cubic STO (No. 221), point defect Si_i, Δμ_i = 0 for all elements, relative to the elemental phases | r2SCAN with HSE06 band edges (remark: a lower state may be missing; not checked against measurements) | defect formation energy E^f for a mid-gap Fermi level: -1.79 eV | thermodynamically stable charge state at E_F = E_VBM + E_g/2: 4 e
zircon (ZrSiO4), point defect Li_i, Δμ_i = 0 for all elements, relative to the elemental phases | r2SCAN with HSE06 band edges (remark: a lower state may be missing; not checked against measurements) | defect formation energy E^f for a mid-gap Fermi level: -1.35 eV | thermodynamically stable charge state at E_F = E_VBM + E_g/2: 1 e